Calculated properties

CoNiTe4 (P21/c); PET-OMat-S (machine-learned potential); formation energy referenced to the Pa-3 phases of NiTe<sub>2</sub> and CoTe<sub>2</sub> 2.098 meV atom⁻¹